{"formula": "bare amorphous HfO₂ substrate", "case": "surface Hf atom (bonded to 5 O, and to S of the adsorbate; 1.7 Å below the adsorbate-free surface's top heavy atom) beside reacted H2S (split into SH (on Hf) and H (on O)), coverage 0.84 per nm²", "xc": "r2SCAN+rVV10", "remark": "one small patch, and a learned potential made the glass; other products may be lower", "shortest bond length Hf-O [Å]": 2.03, "longest bond length Hf-O [Å]": 2.23, "bond length Hf-S (to the adsorbate) [Å]": 2.48}